Computed values

We ran DFT (r2SCAN) on a (001) slab of LaPdIn2 intermetallic [#63] (slab thickness = 11.2 Å) and found that its surface energy per unit area is 1.1 J m-2.
When a (100) slab of Ti4Mo intermetallic [#87] (slab thickness = 10.7 Å) is calculated with r²SCAN+D3(BJ)-ATM, the surface energy per unit area is 2.7 J m-2.
We ran WC on a (10-10) slab of Y3Au2Ag3 intermetallic [#189] (slab thickness = 6.4 Å) (remark: doubtful: it includes the strain energy of another functional's geometry) and found that its surface energy per unit area is 1.6 J m-2.
When a (010) slab of Ta3W2Mo3 intermetallic [#71] (slab thickness = 6.7 Å) is calculated with DFT-PBEsol, the surface energy per unit area is 3.3 J m-2.
When a (100) slab of BaAgSF [#129] (slab thickness = 12.6 Å) is calculated with AM05 (remark: doubtful: it includes the strain energy of another functional's geometry), the surface energy per unit area is 0.6 J m-2.
We ran DFT (r2SCAN) on a (11-20) slab of CrIr intermetallic [#187] (slab thickness = 6.6 Å) (remark: doubtful: the cells may be in different spin or electronic states, so their differences needn't come from the stated change) and found that its surface energy per unit area is 3.2 J m-2.
We ran hybrid DFT (HSE06) on a (001) slab of Y2OS2 [#14] (slab thickness = 10.1 Å) and found that its surface energy per unit area is 0.8 J m-2.
When the (110) surface of Zn2SnO4 [Cmmm] (14.4 Å film) is calculated with DFT (LDA), the surface energy per unit area is 0.8 J m-2.
When a (110) slab of cobalt nickel silicide CoNiSi [#62] (slab thickness = 5.9 Å) is calculated with vdW-DF-cx (remark: doubtful: it includes the strain energy of another functional's geometry), the surface energy per unit area is 3.0 J m-2.
When the (101) surface of Hf4FePt [P4/mcc] (6.3 Å film) is calculated with hybrid DFT (HSE06) (remark: doubtful: it includes the strain energy of another functional's geometry), the surface energy per unit area is 2.0 J m-2.
When the (110) surface of MgZrNi2Bi2 [I-42d] (8.7 Å film) is calculated with vdW-DF3-opt2 (remark: doubtful: it includes the strain energy of another functional's geometry), the surface energy per unit area is 1.3 J m-2.
We ran PET-MAD-S 1.6 (machine-learned potential) on a (110) slab of Mg3PtAu2 intermetallic [#123] (slab thickness = 9.0 Å) and found that its surface energy per unit area is 1.1 J m-2.
When a (001) slab of hafnium tantalum carbide HfTa4C5 [#87] (slab thickness = 8.9 Å) is calculated with PET-OMat-S (machine-learned potential), the surface energy per unit area is 1.2 J m-2.
When a (110) slab of Ti4TaFe5 intermetallic [#123] (slab thickness = 8.3 Å) is calculated with DFT (r2SCAN) (remark: doubtful), the surface energy per unit area is 2.4 J m-2.
When a (10-10) slab of zirconium copper telluride Zr6CuTe2 [#189] (slab thickness = 13.1 Å) is calculated with optPBE-vdW (remark: doubtful: it includes the strain energy of another functional's geometry), the surface energy per unit area is 1.3 J m-2.
When a (001) slab of PdCuSn intermetallic [#139] (slab thickness = 13.5 Å) is calculated with DFT-PBEsol, the surface energy per unit area is 0.9 J m-2.
We ran mBEEF on a (110) slab of titanium palladium aluminum antimonide Ti2Pd2AlSb [#122] (slab thickness = 8.5 Å) (remark: doubtful: it includes the strain energy of another functional's geometry) and found that its surface energy per unit area is 1.7 J m-2.
We ran DFT (r2SCAN) on a (100) slab of chromium boride Cr2B [#140] (slab thickness = 10.2 Å) (remark: doubtful) and found that its surface energy per unit area is 3.6 J m-2.
When the (100) surface of Hg3ZnTe4 [I-42m] (9.6 Å film) is calculated with DFT (r2SCAN), the surface energy per unit area is 0.4 J m-2.
When a (100) slab of ScHfAg intermetallic [#62] (slab thickness = 9.5 Å) is calculated with PET-OMAD-S (machine-learned potential), the surface energy per unit area is 1.7 J m-2.
We ran HSEsol on the (10-10) surface of BaPdAg2In4 [R-3m] (5.4 Å film) (remark: doubtful: it includes the strain energy of another functional's geometry) and found that its surface energy per unit area is 0.8 J m-2.
When a (10-10) slab of TiNi3Zn2 intermetallic [#164] (slab thickness = 10.6 Å) is calculated with HISS (remark: doubtful: it includes the strain energy of another functional's geometry), the surface energy per unit area is 2.1 J m-2.
When a (110) slab of lutetium zirconium oxide Lu2Zr2O7 [#12] (slab thickness = 16.3 Å) is calculated with r²SCAN+rVV10 (remark: doubtful: it includes the strain energy of another functional's geometry), the surface energy per unit area is 1.5 J m-2.
When a (010) slab of Zr2TiGeO8 [#65] (slab thickness = 10.0 Å) is calculated with MACE-MPA-0 (machine-learned potential), the surface energy per unit area is 0.9 J m-2.
We ran hybrid DFT (HSE06) on a (110) slab of sodium lithium antimonide NaLi2Sb [#225] (slab thickness = 16.7 Å) and found that its surface energy per unit area is 0.5 J m-2.
We ran r²SCAN+rVV10 on a (100) slab of zirconium tantalum carbide ZrTa2C [#65] (slab thickness = 7.2 Å) (remark: doubtful: it includes the strain energy of another functional's geometry) and found that its surface energy per unit area is 2.5 J m-2.
When the (010) surface of Al2B2N3As [Cm] (6.6 Å film) is calculated with hybrid DFT (HSE06) (remark: doubtful: it includes the strain energy of another functional's geometry), the surface energy per unit area is 0.9 J m-2.
We ran HISS on the (10-10) surface of EuCdSn [P63mc] (4.2 Å film) (remark: doubtful: it includes the strain energy of another functional's geometry) and found that its surface energy per unit area is 0.9 J m-2.
We ran hybrid DFT (HSE06) on a (010) slab of yttrium aluminum nitride YAlN2 [#33] (slab thickness = 7.0 Å) and found that its surface energy per unit area is 1.5 J m-2.
We ran DFT (LDA) on a (10-10) slab of Ni5Al intermetallic [#189] (slab thickness = 7.4 Å) (remark: doubtful: it includes the strain energy of another functional's geometry) and found that its surface energy per unit area is 3.4 J m-2.
We ran DFT (r2SCAN) on the (010) surface of La8AgCu2 [C2/m] (7.7 Å film) and found that its surface energy per unit area is 0.8 J m-2.
We ran r²SCAN+D3(BJ)-ATM on a (10-10) slab of Ru3CuAl2 intermetallic [#164] (slab thickness = 7.3 Å) (remark: doubtful: it includes the strain energy of another functional's geometry) and found that its surface energy per unit area is 2.5 J m-2.